LAK on r²SCAN geometries run on amorphous InGaZnO₄ with a low mass density of 4.75 g cm⁻³, Ga atom (neighbours O at 1.81, 1.82 and 1.87 Å; nearest metal In at 2.81 Å; 1.85 Å from the defect) with the most spin in its sphere at an O vacancy (charge +1; the missing O was bonded to 2 In and 1 Ga; nearest metals Ga at 1.8 Å, In at 2.1 Å, Zn at 3.3 Å, In at 3.5 Å and In at 3.7 Å) (remark: a learned potential made the glass; this form is never the stable one in HSE06) finished: local s spin magnetization inside the PAW sphere = 0.053 electrons, on-site p spin magnetisation within the PAW radius = 0.074 electrons, d-orbital spin population in the atom's PAW sphere = 0.012 electrons